{"compound": "O vacancy holding two H in amorphous In-Ga-Zn oxide (In:Ga:Zn = 2:1:3)", "method": "HSE06 (relaxed in HSE06)", "remark": "a learned potential made the glass; not checked against measurements", "site-to-site variation (standard deviation) of the lowest single-step migration energy, H moving among metals at charge 0 [eV]": 0.60}
{"compound": "gold on the nitrogen site in freestanding monolayer h-BN", "method": "HSE06", "remark": "the conduction band edge is a weakly bound state; such values missed their lab check", "charge-state transition level (+2/+1) under the CBM [eV]": 6.54, "charge-state transition level (+1/0) under the CBM [eV]": 4.21, "charge-state transition level (0/-1) under the CBM [eV]": 0.46}
{"compound": "In-Ga-Zn oxide (amorphous, 3:1:1 metal atomic ratio)", "system": "In atom (bonded to 5 O at 2.12 to 2.17 Å), melt-quench model no. 3, without defects", "method": "r2SCAN with semicore states", "remark": "such values missed their lab check, which had only other elements; a learned potential made the glass", "¹¹⁵In quadrupolar coupling constant C_Q [MHz]": 250}
{"compound": "the reaction SiCl2(CH3)2* → SiCl2CH3* + CH3* on W(110)", "method": "optB88-vdW//rev-vdW-DF2", "remark": "the same calculation in rev-vdW-DF2 missed its lab check; a lower path, on which other bonds change too, may exist", "activation energy (Ea) relative to the adsorbed reactant state [eV]": 1.00, "energy of the activated complex relative to the reactant in the gas phase [eV]": 0.26}
{"compound": "Rh self-diffusion along the coherent interface of Rh(111) with Ru(0001)", "system": "matched at 1:1 surface cells, rotated by 0°, Ru strained by -0.6% and -0.6%", "method": "RPBE", "remark": "the same calculation in r2SCAN missed its lab check; an idealized interface", "Em(V_Rh) along [-101] [eV]": 1.69, "Em(V_Rh) along [1-21] [eV]": 1.69, "migration energy of the Rh self-interstitial atom (SIA) in the [-101] direction [eV]": 0.13, "migration energy of the Rh self-interstitial atom (SIA) in the [1-21] direction [eV]": 0.13}
{"compound": "the reaction CH2CH(CH)O* → CH2CH(C)O* + H* on Rh(211)", "method": "rev-vdW-DF2", "remark": "this method missed its lab check", "activation energy (Ea) relative to the adsorbed reactant state [eV]": 0.50}
{"compound": "gaseous Hf(MeCp)2", "system": "name: bis(methylcyclopentadienyl)hafnium", "method": "binary-encounter-Bethe (BEB) theory on Hartree-Fock orbitals with an ωB97M-V threshold", "remark": "not checked against measurements; Hartree-Fock's electronic state may differ from DFT's; a ground state's spin is unsure", "total electron ionization cross section at 8 eV [Å²]": 1.57, "total electron ionization cross section at 10 eV [Å²]": 3.30, "total electron ionization cross section at 12 eV [Å²]": 5.50, "total electron ionization cross section at 15 eV [Å²]": 8.55, "total electron ionization cross section at 20 eV [Å²]": 14.9, "total electron ionization cross section at 30 eV [Å²]": 24.2}
{"compound": "the gas-phase ion-pair formation e⁻ + TiCpH3 → TiH3⁺ (rearranged) + Cp⁻ + e⁻", "method": "CCSD(T)//ωB97X-D3(BJ)", "remark": "not checked against measurements; some of this molecule's thresholds have a large triples correction", "thermodynamic threshold (T = 0 K) [eV]": 9.69}